cubic Cs2AgGaCl6 (space group Fm-3m, #225) by r2SCAN+rVV10 shifted to the HSE06 gap -> absorption coefficient at 589 nm from direct transitions 0.00 per μm, theoretical maximum power conversion efficiency of a 0.5 μm thick solar cell from direct absorption 5.7 %
monoclinic LaCuSnS3 (space group P21/m, #11) by r2SCAN meta-GGA -> bulk modulus divided by modulus of rigidity 2.04, longitudinal wave velocity 4.08 km s⁻¹, speed of sound (transverse waves) 2.22 km s⁻¹, Debye sound velocity vD 2.48 km s⁻¹, Debye temperature 256 K, minimum lattice thermal conductivity κ_min 0.57 W/m-K
rhombohedral Sr3Pt7Si2 (space group R-3m, #166) by r2SCAN meta-GGA -> nearest-neighbour bond length d(Pt–Si) 2.39 Å, shortest Pt–Pt bond length 2.80 Å, nearest-neighbour bond length d(Sr–Si) 3.27 Å, nearest-neighbour bond length d(Sr–Pt) 3.32 Å
monoclinic Rb3YU2Se6 (space group C2/m, #12) by r2SCAN+rVV10 -> nearest-neighbour bond length d(Y–Se) 2.90 Å, nearest-neighbour bond length d(U–Se) 2.97 Å, nearest-neighbour bond length d(Rb–Se) 3.41 Å